crystal & space group & method & result \\
\hline
ordered PtSe1.2Te0.8 & P-3m1 & r2SCAN+SOC & density of states within about 0.4 eV of the Fermi level 0.328 states/eV per atom \\
intermetallic TiNbAl3Pt3 & Pmm2 & HSE06 & density of states within about 0.4 eV of the Fermi level 0.437 states/eV per atom; shear modulus (Hill average) 78.65 GPa; Young's modulus (Hill average) 205.1 GPa; highest zone-centre vibration of the computed cell 347.1 cm⁻¹; Poisson's ratio (Hill average) 0.304; longitudinal speed of sound in a polycrystal 5.069 km/s \\